| Crystal | Symmetry | Theory | Average DOS within approximately ±0.2 eV of the Fermi level [states/eV per atom] |
|---|---|---|---|
| TlCu2Bi | Pmmn | optB86b-vdW | 0.373 |